Calculated properties

formula  space group  system  theory  remark  result
elemental rhodium (Rh)  Fm-3m, No. 225  (111) cleavage with Zr replacing Rh atoms at the fracture plane, Zr areal density 4.0 nm⁻², i.e. 1 per 4 in-plane primitive cells, uncharged cell, interlayer spacing 2.19 Å at the cut  DFT (r2SCAN)  r2SCAN probably overstates the clean faces' magnetism  rigid separation energy (at a rigid opening of 2.2 Å) 4.215 J/m²; rigid separation energy (rigidly separated, far apart) 4.587 J/m²
rhombohedral LaAlO3  R-3c  Hf on Al's site next to interstitial H, charge 0, C1 symmetry, local vibrational mode: the 3rd highest of 3 found about its light atoms  RPBE at r2SCAN's lattice  -  harmonic wavenumber 1163 cm-1
A-type lanthanum sesquioxide  -  interstitial oxygen paired with a silicon-on-lanthanum substitution, charge -1, at a 4-fold site of O, C1 but nearly Cs symmetry, local vibrational mode: the 3rd highest of 5  DFT (r2SCAN)  the structure may be metastable in r2SCAN  share of the mode's kinetic energy (on the defect's Si) 0.44; share of the mode's kinetic energy (on an O 1.67 Å from the defect's Si, the higher in share of 2 such) 0.22; share of the mode's kinetic energy (on an O 1.68 Å from the defect's Si) 0.22; share of the mode's kinetic energy (on an O 1.67 Å from the defect's Si, the lower in share of 2 such) 0.10; angle of the motion from the c axis (for the defect's Si) 84 degrees
AlMe2(OiPr) adsorbed on Ge(100)-(2×1), with one Cl on each dimer atom  -  coverage 0.78 per nm², reacted: AlC5H13OCl (with Cl from the surface, on Ge)  HSE06-D3//r2SCAN+rVV10  not checked against measurements; counts from the monomer, though the vapour can be largely dimers; other products may be lower  reactive adsorption energy from the gas (negative if exothermic) -1.04 eV
amorphous Sc2O3  -  one He atom, at one cell's bottleneck, in a ring of 3 Sc and 3 O atoms, centred 1.82 Å from the nearest atom of the undisturbed glass, closest contact He to O 2.01 Å, at the transition state  r2SCAN+rVV10  a learned potential made the glass  Bader charge of He -0.05 e; largest displacement of an atom of the glass 0.39 Å; strain energy of the glass 0.37 eV
bixbyite yttrium sesquioxide  -  nitrogen-on-oxygen substitution paired with a calcium-on-yttrium substitution, C1-symmetric defect with net charge +3  RPBE at r2SCAN's lattice  -  mean distance from N to 2 O neighbours (for the defect's N) 1.384 Å
amorphous oxide of In and Zn in the atomic ratio 1:3  -  In atom (with a share of the trapped electrons; neighbours O at 2.08, 2.09 and 2.17 Å; nearest metal In at 3.04 Å; 1.5 Å from the defect) at an O vacancy (charge 0; the missing O was bonded to 2 In and 2 Zn; nearest metals In at 1.5 Å, In at 2.0 Å, Zn at 2.5 Å, Zn at 2.9 Å and Zn at 3.0 Å)  DFT (r2SCAN)  such values missed their lab check, which had only other elements; a learned potential made the glass; includes a lasting rearrangement of the glass  quadrupole coupling C_Q of ¹¹⁵In 233 MHz; field-gradient asymmetry η 0.32
initially bare α-Al2O3(1-102), after replacing 1.6 O per nm² by S  -  reaction O(surface) + 1/2 S2(g) → S(surface) + 1/2 O2(g), surface unit cell of 1.22 nm²  HSE06//r2SCAN+rVV10  not checked against measurements  mean reaction energy (from zero up to this coverage) 2.26 eV